Formula  Space group  System  expt.  Functional  Remark  Ionization energy [eV]
CuAlSeS (110)  Cc  top layer S, then Al, S and Al, from the bulk band edges  -  DFT-r2SCAN  -  5.48
Cu2MgSnSe4 (001)  I-4  top layer Sn (out of CuSn), then 2 Se, from the bulk band edges  -  DFT-r2SCAN  -  5.09
type-I clathrate Si (211)  Pm-3n  top layer half a layer of Si, then half a layer of Si, half a layer of Si and Si, from the bulk band edges  Si (Fd-3m): ionisation energy = 5.33 eV  DFT-HSE06  -  5.91
scheelite-type SrMoO4 (101)  -  top layer O, then O, Mo and O, from the bulk band edges  -  DFT-r2SCAN  -  9.18
MgAlF5 (010)  Immm  top layer F, then MgAlF3, from the bulk band edges  -  DFT-HSE06  -  11.06
ordered MgTe0.75Se0.25 (001)  P-4m2  top layer half a layer of Mg, then Se, from the bulk band edges  -  DFT-HSE06  -  7.60
TbH2Br (0001)  R-3m  top layer Br, then Tb, from the bulk band edges  -  r2SCAN+rVV10  4f levels left out  5.41
LT-TiPtGe (100)  -  top layer Pt, then TiGe, from the bulk band edges  -  DFT-r2SCAN  -  5.10
Mn2O(BO3)  P2_1/c  (10-1) slab, top layer O (out of Mn2O3B), then Mn2O2B (out of Mn2O3B) and O, from the bulk band edges  -  r2SCAN+U  -  5.13
FeAlF6 (11-20)  R-3  top layer F, then F, F and FeAl, from the bulk band edges  -  DFT-HSE06  -  12.92
Cu2Ga2Te3Se (11-1)  C2  top layer CuGaTeSe, then CuTe, from the bulk band edges  -  r2SCAN+rVV10  -  4.81
Ca2CuF8 (110)  C2/m  top layer F, then F and Ca, from the bulk band edges  -  DFT-HSE06  The electron affinity lies outside the usual range, so it may be wrong  9.55
Fe2(OH)3Cl (11-1)  C2/m  top layer O2H2, then 2 Fe, from the bulk band edges  -  DFT-HSE06  -  5.08
Li2La2Ti3O10 (101)  I4/mmm  top layer Li, then O, from the bulk band edges  -  DFT-r2SCAN  -  6.32
YZr4O9  P1  (203) surface, ending in ZrO over O, from the bulk band edges  -  DFT-r2SCAN  -  2.60
K4Ti3S14 (20-1)  C2/c  top layer half a layer of K2S4, then S, Ti, S, S, S, K, S, Ti, S, K, S, S, S, Ti, S, K2S4 and S, from the bulk band edges  -  DFT-r2SCAN  -  4.97
CsAgBr2  Cmcm  (001) surface, ending in CsAgBr2 over CsAgBr2, from the bulk band edges  -  r2SCAN+rVV10  -  5.36
olivine Mn2GeS4 (010)  -  top layer S, then Mn, from the bulk band edges  -  DFT-r2SCAN  -  5.67
calcite CaCO3 (10-14)  R-3c  top layer O, then CaCO, from the bulk band edges  -  DFT-r2SCAN  -  6.53
Cd3BeSe4  P-43m  (110) surface, ending in Se over 2 Cd, from the bulk band edges  -  DFT-HSE06  -  6.27
AgIn2SbTe2 (112)  I-4m2  top layer InTe, then AgSb, from the bulk band edges  -  DFT-HSE06  -  5.09
BiS2 (311)  C2/m  top layer S, then S and Bi, from the bulk band edges  -  r2SCAN+rVV10  -  5.59
Sr2InAlS5  Cmc21  (010) surface, ending in InS over S, from the bulk band edges  -  DFT-HSE06  -  6.62
Na2SrMg(PO4)2 (102)  C2/c  top layer Na (out of Na2SrMgO2), then O, O, O, P, NaSrMgO2 (out of Na2SrMgO2) and P, from the bulk band edges  -  DFT-r2SCAN  -  4.86
Ba2Ti3O8 (110)  C2/m  top layer O, then O and BaTi, from the bulk band edges  -  DFT-r2SCAN  -  5.06
ordered Cd0.5Zn0.5Te (10-10)  P3m1  top layer ZnTe, then CdTe, from the bulk band edges  -  DFT-HSE06  -  5.66
C2H3KS3 (100)  P2_1/c  top layer H, then 2 H, C and 2 S, from the bulk band edges  -  r2SCAN+rVV10  -  4.93
Lu2Si2O7 (100)  P4_32_12  top layer O (out of LuSiO2), then half a layer of O, half a layer of O and LuSiO, from the bulk band edges  -  DFT-HSE06  -  9.34
ScInS2 (0001)  R-3m  top layer half a layer of In, then S, from the bulk band edges  -  DFT-HSE06  -  4.26
Cs3InP2 (110)  P-1  top layer Cs, then Cs and 2 Cs, from the bulk band edges  -  DFT-HSE06  -  2.00
Mg4TeSe2S (100)  P-4m2  top layer Mg2TeS, then Mg2Se2, from the bulk band edges  -  DFT-HSE06  -  6.17
SrGe2B2O8 (100)  Pnma  top layer O (out of 3 O), then 2 B, 2 O (out of 3 O) and 2 O, from the bulk band edges  -  DFT-HSE06  -  8.00